Crystal; Symmetry; Theory; Result
WCa2K2O6; C2/m; DFT-r2SCAN; "shortest W–O bond length 1.94 Å; shortest Ca–O bond length 2.32 Å; shortest K–O bond length 2.68 Å"
Bi2SnIn; Fm-3m; r2SCAN+rVV10; "unscreened intraband plasma energy 9.32 eV; lowest plasmon excitation energy 13.47 eV; localised surface plasmon Q factor (−ε1/ε2) for 633 nm light 1.2; αs (opaque sample) 18 %; luminous transmittance of a 10 nm thick film 15 %; mean imaginary dielectric constant ε₂ due to interband transitions at wavelengths of 800 to 2500 nm 32"
SrLiCsBr4; P21/m; r2SCAN+rVV10; "energy above hull (E_hull) 25 meV/atom; cohesive energy 3.58 eV atom⁻¹; crystallographic density Dx 3.92 g/cc"
Ga2Au2ZrSc; P-6m2; DFT-r2SCAN; "magnitude of the Zr quadrupole coupling constant 9.50 MHz; highest nuclear quadrupole resonance frequency of zirconium 2.85 MHz; zz component of the Ga electric-field-gradient tensor in its principal axis system 7.79 ×10²¹ V/m²; EFG asymmetry parameter η at the Ga site 0.00; magnitude of the Ga quadrupole coupling constant 32.2 MHz; highest nuclear quadrupole resonance frequency of gallium 16.1 MHz"